First-principles data

[HSE06] monoclinic HfO2 in P21/c, Ta substitutional on Hf neighboring a N interstitial, charge +1, spin 1/2, about C1 symmetry, nucleus: O with 2 Hf at 2.07 Å and 1 Ta at 2.09 Å, 2.61 Å from the atom with the most spin (remark: this charge is never the stable one; the sign means little, as η is near 1): ¹⁷O nuclear quadrupole coupling e²Qq/h = -1.51 MHz, quadrupole asymmetry parameter = 0.95